* HfZr3CN3 (P3m1): WC electronic density of states near the Fermi level (within about 0.2 eV) 0.272 states/eV per atom
* Ti4IrCu (No. 123): optB88-vdW electronic density of states near the Fermi level (within about 0.2 eV) 0.563 states/eV per atom
* Ba2Zn4Bi3P (No. 21), (001) plane strained biaxially by +3%: SOGGA (remark: doubtful) electronic density of states near the Fermi level (within about 0.2 eV) 0.241 states/eV per atom, strain energy E_s 12.76 meV atom⁻¹
* TaNb2Mo3 (No. 123), fixed TaW2Mo3 cell: PBEsol electronic density of states near the Fermi level (within about 0.2 eV) 0.548 states/eV per atom, Drude plasma energy ħω_p averaged over directions 8.288 eV, basal-plane Drude plasma energy ħω_p 8.513 eV, ħω_p,c 7.818 eV, directionally averaged resistivity–mean free path product 6.447 10⁻¹⁶ Ω m², ab-plane ρ × λ 6.171 10⁻¹⁶ Ω m²
* Sc4ZrO4 (I4/m): WC+SOC electronic density of states near the Fermi level (within about 0.2 eV) 0.459 states/eV per atom
* Re6AlGe (No. 200): r2SCAN+rVV10 electronic density of states near the Fermi level (within about 0.2 eV) 0.756 states/eV per atom
* MoCu3 (No. 59): HISS electronic density of states near the Fermi level (within about 0.2 eV) 0.405 states/eV per atom
* La2NiSn3 (No. 25), fixed La2NiGe3 cell: PBEsol electronic density of states near the Fermi level (within about 0.2 eV) 0.482 states/eV per atom, Drude plasma energy ħω_p averaged over directions 2.579 eV, directionally averaged resistivity–mean free path product 32.16 10⁻¹⁶ Ω m²
* ZrTe (No. 187), +1.5% uniaxial deformation along [11-20]: LDA electronic density of states near the Fermi level (within about 0.2 eV) 0.152 states/eV per atom, Fermi velocity averaged over the Fermi surface 2.677 10⁵ m/s, strain energy E_s 1.564 meV atom⁻¹, σ (uniaxial, tension positive) 1.433 GPa
* Cr3N (No. 182): r2SCAN electronic density of states near the Fermi level (within about 0.2 eV) 0.890 states/eV per atom
* B2 VRu: HISS electronic density of states near the Fermi level (within about 0.2 eV) 1.111 states/eV per atom, Fermi velocity averaged over the Fermi surface 4.313 10⁵ m/s
* LaYCu2Ge2 (No. 164): PBEsol electronic density of states near the Fermi level (within about 0.2 eV) 0.314 states/eV per atom, G_VRH 57.04 GPa, Young's modulus E in the Hill approximation 141.9 GPa, stiffness matrix element C11 195.1 GPa, stiffness matrix element C12 54.72 GPa, stiffness matrix element C13 62.53 GPa
* Ta2NbRu (No. 123), (100) plane strained biaxially by -1.5%: r2SCAN electronic density of states near the Fermi level (within about 0.2 eV) 0.478 states/eV per atom, Fermi velocity averaged over the Fermi surface 5.721 10⁵ m/s, strain energy E_s 8.181 meV atom⁻¹, mean biaxial stress (tension positive) -5.349 GPa
* CoNiGeSi3 (R3m), +1.6% uniaxial strain along [0001]: vdW-DF2 electronic density of states near the Fermi level (within about 0.2 eV) 0.296 states/eV per atom, strain energy E_s 1.152 meV atom⁻¹, σ (uniaxial, tension positive) 1.434 GPa
* MoCuFeAl (No. 99): HSE06 electronic density of states near the Fermi level (within about 0.2 eV) 0.369 states/eV per atom, Fermi velocity averaged over the Fermi surface 4.933 10⁵ m/s
* Pt3Cd (No. 123): LDA electronic density of states near the Fermi level (within about 0.2 eV) 1.161 states/eV per atom, Fermi velocity averaged over the Fermi surface 3.414 10⁵ m/s
* Li2PtSb (No. 216): HSEsol electronic density of states near the Fermi level (within about 0.2 eV) 0.251 states/eV per atom, Fermi velocity averaged over the Fermi surface 9.898 10⁵ m/s
* BaCuGa2 (No. 166): revTPSS electronic density of states near the Fermi level (within about 0.2 eV) 0.741 states/eV per atom, Fermi velocity averaged over the Fermi surface 4.617 10⁵ m/s
* Ti2PdNi3Al2 (No. 115), +1.5% [001]/[100] shear strain: HSEsol+SOC electronic density of states near the Fermi level (within about 0.2 eV) 0.507 states/eV per atom, strain energy E_s -0.568 meV atom⁻¹, τ_shear 0.649 GPa
* Sr2TiNbO6 (No. 87): HSEsol electronic density of states near the Fermi level (within about 0.2 eV) 0.188 states/eV per atom
* Lu2AsBi (No. 166), fixed La2AsBi cell: LDA electronic density of states near the Fermi level (within about 0.2 eV) 0.152 states/eV per atom, Fermi velocity averaged over the Fermi surface 4.977 10⁵ m/s
* Zr6PtSb2 (No. 189), (11-20) plane strained biaxially by +3.6%: MS-B86bl electronic density of states near the Fermi level (within about 0.2 eV) 0.762 states/eV per atom, strain energy E_s 33.00 meV atom⁻¹, mean biaxial stress (tension positive) 6.335 GPa
* Ru3P2 (No. 164): optB86b-vdW electronic density of states near the Fermi level (within about 0.2 eV) 0.545 states/eV per atom
* MoZn3 (No. 25): mBEEF electronic density of states near the Fermi level (within about 0.2 eV) 0.347 states/eV per atom, Fermi velocity averaged over the Fermi surface 4.380 10⁵ m/s